Computed values

alpha-quartz SiO2, gallium dopant on a silicon site, charge 0, spin 1/2, about C1 symmetry, nucleus: O with 1 Si at 1.69 Å and 1 Ga at 2.00 Å, with the most spin
functional: HSE
remark: HSE06, which gave the structure, may spread the hole too far
p-projected spin magnetization within the atom's PAW sphere: 0.680 electrons

the gas-phase dissociative electron attachment e⁻ + SnF4(py) → SnF4⁻ + pyridine, py: pyridine
functional: ωB97M-V//ωB97X-D3(BJ)
remark: not checked against measurements
thermochemical reaction threshold ΔE(0 K): -1.18 eV

amorphous InGaZnO4 with 6.9 OH per nm², reaction O-AlMe2* + H2O → O-AlMe(OH)* + CH4 (co-reactant's ligand exchange; following O-H* + AlMe3 → O-AlMe2* + CH4; the grafted Al is bonded to one O and one OH of the surface), 1.16 nm² cell
functional: ωB97M-V//r2SCAN+rVV10
remark: not checked against measurements; one patch of a glass that a learned potential made; other bonds change too
reaction energy from separated reactants to separated products: -0.73 eV
reaction energy to the adsorbed product state, referenced to the separated reactants, before desorption: -0.90 eV
product desorption energy: 0.17 eV

gas-phase reaction Pt(dmap)2 + H2O → Pt(OH)(dmap) + Hdmap, dmap: 1-dimethylamino-2-propoxo
functional: CCSD(T)//PBE0-D3(BJ)
remark: not checked against measurements
reaction enthalpy change, ΔH_rxn (298 K): 201.5 kJ mol⁻¹

the gas-phase dissociative electron attachment e⁻ + AsO(OH) → As(OH) + O⁻
functional: ωB97M-V//ωB97X-D3(BJ)
remark: not checked against measurements
thermochemical reaction threshold ΔE(0 K): 4.09 eV

regular In-O bonding site near the all-amorphous interface of HfO2 on InGaZn4O7, 0.7 Å into the amorphous InGaZn4O7 from interface 2, total charge 0, reaction: among the atoms of In-O + H2O, a step that breaks Zn-O, O-Hf, Hf-O, Hf-O and O-H and forms In-O, Zn-O, Hf-O and O-H
functional: HISS
remark: one path at one site in one model; not checked against measurements
initial-state energy relative to the isolated neutral site and gas-phase H2O: -0.38 eV
FS energy referenced to the separated reactants, neutral site and gas-phase H2O: -0.19 eV

SiO2 on 3C-SiC(001), mean line of the regular Si atoms inside the 3C-SiC in a stack
functional: HSE06 ΔSCF
remark: one small model of the interface
core-level Si 2p binding energy (from the valence band maximum of 3C-SiC, calibrated to one measured line): 99.17 eV

gaseous GaO2, name: gallium dioxide
functional: ωB97M-V//ωB97X-D3(BJ)
remark: not checked against measurements; a ground state's spin is unsure
adiabatic ionisation potential (AIP): 10.28 eV

wet-etch step in which liquid water breaks the Si-H bond of the silicon model cluster Si(SiH3)2(OH)-H, 3 further explicit waters, in pure water, associative path
functional: r2SCAN-D4/SMD//B3LYP-D4
remark: this method missed its lab check; in ωB97M-V/SMD it lies below a neighboring minimum, so is no barrier from that side
relative Gibbs free energy of TS1 (Si-O bond forming and 2 H transfers, 25 °C, separated reactants set to zero): 74.4 kJ mol⁻¹

clean Mo(110) vs. amorphous SiO2 with 4.1 OH/nm², initial uptake of bis(cyclopentadienyl)dihydridomolybdenum after the inhibitor aniline (100 Pa; a full layer wherever it stays), precursor at 10 Pa
functional: transition-state theory on optB88-vdW//r2SCAN+rVV10 (no better than guessing on published processes)
remark: r2SCAN+rVV10 missed its lab check on sticking probabilities; first steps on ideal surfaces, not a film's selectivity; one patch of a glass that a learned potential made; the slab has a lower form; this approach missed its lab check on selectivity; uptake on Mo(110) is rough; uptake on SiO2 may be too high
decadic logarithm of the uptake rate ratio r(Mo(110))/r(SiO2) at 350 °C: -12.6

the aqueous conversion of [Ru(C2H6O2)(H2O)4]³⁺ (octahedral, doublet, ligand bound by 2 alcohol OH, protonated at coordinated alcohol O ×2) to [Ru(C2H6O2)(H2O)5]³⁺ (octahedral, doublet, ligand bound by 1 alcohol OH, protonated at alcohol O and coordinated alcohol O), balanced by liquid water; ligand, in any protonation state: ethylene glycol
functional: r2SCAN-D4/SMD//B3LYP-D4 with no outer waters
remark: not checked against measurements
standard Gibbs energy change (ΔG°, 25 °C): -4.4 kJ mol⁻¹

one Ir atom on free-standing graphene with a six-atom hole (one ring) whose 6 rim atoms are replaced by N
functional: HSE06+rVV10 on r2SCAN+rVV10 geometries
remark: the same calculation in r2SCAN+rVV10 missed its lab check
E_b at the lowest-energy site, relative to the free atom (positive = bound): 4.73 eV
lowest-energy-site energy with respect to an adatom on the pristine monolayer: -3.56 eV

orthorhombic La3Pd4Ge4 in Immm, r2SCAN structure, axes a < b < c
functional: r2SCAN + Boltzmann transport with a constant relaxation time
remark: this method missed its lab check on Hall coefficients for a constant mean free path; so anisotropic that a polycrystal's value can lie far from the mean
ordinary Hall coefficient for B ∥ a and ω_cτ ≪ 1 at 295 K (R_H < 0 for electrons): 4.37 ×10⁻¹⁰ m³/C
ordinary Hall coefficient for B ∥ b and ω_cτ ≪ 1 at 295 K (R_H < 0 for electrons): 3.38 ×10⁻¹⁰ m³/C
R_H (ordinary, B → 0, B ∥ c, T = 295 K, negative if electron-like): -1.44 ×10⁻¹⁰ m³/C
direction-averaged ordinary low-field Hall coefficient R_H at 295 K (negative for electrons): 2.10 ×10⁻¹⁰ m³/C

wurtzite AlN in P63mc, K on Al's site, in its lowest form at each charge
functional: HSE
remark: not checked against measurements
ε(-1/-2) − E_VBM at ΔV/V = -1.5% (hydrostatic): 2.211 eV
ε(-1/-2) − E_VBM at ΔV/V = +1.5% (hydrostatic): 2.163 eV
(-1/-2) charge transition level above the VBM at -2% biaxial strain in the (001) plane: 2.411 eV
(-1/-2) charge transition level above the VBM at +2% biaxial strain in the (001) plane: 1.934 eV
ε(-1/-2) − E_VBM for the lowest-energy orientation under [100] uniaxial stress at -1% strain: 2.243 eV
ε(-1/-2) − E_VBM for the lowest-energy orientation under [100] uniaxial stress at +1% strain: 2.146 eV

polar o-HfO2 with 12.5% of the cations replaced by Cr and 3.12% of the O sites left vacant as compensation, stress-free, one quasi-random Hf28Cr4O62 cell, single domain, axis 1 the long one and 3 along the polarization as counted from fluorite
functional: LDA
remark: not checked against measurements
elastic stiffness C44: 81 GPa
elastic stiffness C55: 77 GPa
elastic stiffness C66: 111 GPa

vacuum-separated Hf0.5Zr0.5O2 (111) slab containing 2 cation layers and constructed from the monoclinic structure (space group P21/c), Hf and Zr in alternate planes, with 4 H2O taken up on each face per 49 Å² cell
functional: one-shot HSE06 on r2SCAN+rVV10 orbitals and geometries
remark: not checked against measurements; sensitive to the arrangement of H; the k-mesh can miss a band edge
E_vac − E_VBM at the surface with the higher E_vac: 7.32 eV
ionization energy of the surface with the lower vacuum level: 7.16 eV
χ (face with higher E_vac): 1.38 eV
depth of the conduction band minimum below the lower of the two surface vacuum levels: 1.22 eV
calculated VBM–CBM gap (counting any surface states): 5.94 eV

monoclinic MoOF4 in P21/c
functional: r2SCAN+rVV10//rev-vdW-DF2
remark: has imaginary modes; on a k-mesh that can miss the band edges
calculated VBM–CBM gap: 4.20 eV

amorphous In-Ga-Zn-O (In:Ga:Zn = 4:2:3), O atom (bonded to 2 In, 1 Ga and 1 Zn; 2.47 Å from the defect) at an O vacancy (charge 0; the missing O was bonded to 2 In and 2 Zn; nearest metals In at 2.1 Å, Zn at 2.1 Å, Zn at 2.6 Å, In at 3.2 Å and In at 3.5 Å)
functional: r²SCAN
remark: such values missed their lab check; a learned potential made the glass; it may ionize in a larger cell; includes a lasting rearrangement of the glass
¹⁷O quadrupole coupling C_Q (eQV_zz/h): 2.34 MHz
asymmetry parameter of the nuclear quadrupole interaction: 0.37

amorphous In-Ga-Zn-O (In:Ga:Zn = 1:2:1), O atom (neighbours Zn at 1.97 Å (which has 4 O), In at 2.15 Å (4 O), In at 2.23 Å (6 O), Ga at 2.28 Å (5 O); 2.28 Å from the defect) at an O vacancy (charge +1; the missing O was bonded to 1 In and 2 Zn; nearest metals Zn at 1.8 Å, In at 1.8 Å, Zn at 1.9 Å, Ga at 3.5 Å and Ga at 3.7 Å)
functional: LAK on r2SCAN geometries
remark: not checked against measurements; a learned potential made the glass; this form is never the stable one in HSE06
contact hyperfine parameter for O-17: -89.0 MHz
¹⁷O hyperfine principal value (smallest in magnitude): -74.0 MHz
oxygen-17 principal hyperfine parameter A of intermediate magnitude: -75.0 MHz
largest-magnitude principal value of the ¹⁷O hyperfine tensor: -120 MHz

tetragonal ZrNi4P2 in P42/mnm, r2SCAN structure
functional: r2SCAN with spin–orbit coupling
ballistic-limit conductance per cross-sectional area, current crossing the (001) plane: 0.671 ×10¹⁵ S/m²
ballistic-limit conductance per cross-sectional area, current crossing the (100) plane: 0.562 ×10¹⁵ S/m²
ballistic-limit conductance per cross-sectional area, current crossing the (110) plane: 0.578 ×10¹⁵ S/m²
ballistic-limit conductance per cross-sectional area, current crossing the (101) plane: 0.649 ×10¹⁵ S/m²
ballistic-limit conductance per cross-sectional area, current crossing the (111) plane: 0.634 ×10¹⁵ S/m²

dissociation of ZrCl3(OSiH3) into ZrCl2(OSiH3) and Cl in the gas phase
functional: r2SCAN-D4//ωB97X-D3(BJ)
remark: not checked against measurements
dissociation energy at 0 K: 5.02 eV

non-crystalline In-Ga oxide of metal composition In:Ga = 1:1, In atom (neighbours O at 2.04, 2.05 and 2.11 Å; nearest metal Ga at 3.02 Å; 1.97 Å from the defect) at an O vacancy holding one H (charge 0; as H on metal; the missing O was bonded to 3 Ga; nearest metals Ga at 1.8 Å, In at 2.0 Å, Ga at 2.7 Å, Ga at 3.3 Å and Ga at 3.4 Å)
functional: r²SCAN
remark: not checked against measurements; a learned potential made the glass; this method's Ga and In couplings were 30 to 70% too small in two measured radicals; the isotropic part lacks core polarization; this form is never the stable one in HSE06
a_iso(¹¹⁵In): 759 MHz
smallest-magnitude principal value of the ¹¹⁵In hyperfine tensor: 685 MHz
second-strongest principal hyperfine coupling to the indium-115 nucleus: 696 MHz
¹¹⁵In hyperfine coupling tensor principal component (largest in magnitude): 896 MHz

tetragonal Nb4N3 in I4/mmm, tungsten interstitial
functional: r²SCAN
W Bader charge: -0.02 e
W site moment, m(W): 0.0 μ_B
trace of the relaxation volume tensor: 19.5 Å^3
minimum W-N distance: 2.25 Å
minimum W-Nb distance: 2.37 Å

C at the Σ5 (310)[001] symmetric tilt grain boundary in fcc Rh, interstitial, 4.38 solute atoms per nm²
functional: r²SCAN
remark: the solute changed the boundary's structure
minimum C-Rh distance: 1.88 Å
Bader charge on the carbon solute: -0.55 e
Δδ_n (normal expansion, relative to clean GB): 0.20 Å